Ti3CN2 (Cmmm, orthorhombic) | DFT-LDA | calculated band gap: 0.00 eV
Ge2SnSe2Te (Imm2) | GGA-PBEsol | V/N: 24.9 Å3/atom